eta-N2Ti3 in R-3m, rhombohedral, P = 4.5 GPa / GGA-PBEsol (remark: without LO-TO splitting) / highest optical phonon frequency at Γ: 576 cm^-1